the MoSi2-type AlAu<sub>2</sub>(0 0 1) surface (8.8 Å film) was studied in GGA-PBEsol (remark: doubtful), where its distance between the film's outermost nuclei equals 7.236 Å.